Simulation summary

Calculations on a statistically disordered mixed crystal of Fe0.5Rh1.5MnAl in #225 with DFT (r2SCAN) yield a mean nearest neighbour distances (Fe–Mn) of 2.57 Å, a mean nearest neighbour distances (Fe–Al) of 2.60 Å, a mean nearest neighbour distances (Rh–Mn) of 2.60 Å and a mean nearest neighbour distances (Rh–Al) of 2.59 Å.